Within r2SCAN+rVV10//rev-vdW-DF2, the elementary step SiCl4* → SiCl3* + Cl* on TaSi2(10-12) (Si termination) with CH3 pre-adsorbed at 6.5 per nm² (1.53 nm² cell) (remark: the same calculation in rev-vdW-DF2 missed its lab check on clean surfaces' barriers; the surface itself rearranges; the barrier may be too low, as DFT didn't follow the whole path) is found to have a forward barrier E_a,fwd, referenced to the adsorbed reactant of 0.95 eV and a transition-state energy relative to the gas-phase reactant of 0.57 eV.
Within r2SCAN+rVV10//rev-vdW-DF2, the reaction TiF4* → TiF3* + F* on Si-terminated C54-TiSi2(111) precovered with 17.6 H per nm² (1.36 nm² cell) (remark: the same calculation in rev-vdW-DF2 missed its lab check on clean surfaces' barriers; the surface itself rearranges; the layer has a lower arrangement that the search missed; the layer rearranges into a higher form than its reference, and a lower one may exist; the search may have missed a lower arrangement of the layer; may include a further rebuilding of the surface) is found to have a forward barrier E_a,fwd, referenced to the adsorbed reactant of 0.88 eV.
Within optB88-vdW//rev-vdW-DF2, the reaction Rh(EtCp)(cod)* → Rh(EtCp)* + cod* on Rh(211) precovered with 1.1 (EtCp) per nm² (1.78 nm² cell, cod: 1,5-cyclooctadiene) (remark: the same calculation in rev-vdW-DF2 missed its lab check on clean surfaces' barriers; an adsorbate's ring lies on the surface, and has nearly left its metal; DFT didn't follow the whole path) is found to have a forward barrier E_a,fwd, referenced to the adsorbed reactant of 0.34 eV.
Within r2SCAN+rVV10//rev-vdW-DF2, the reaction CH3O* → HCHO* + H* on Al-terminated NiAl(100) (remark: the same calculation in rev-vdW-DF2 missed its lab check) is found to have a forward barrier E_a,fwd, referenced to the adsorbed reactant of 1.43 eV.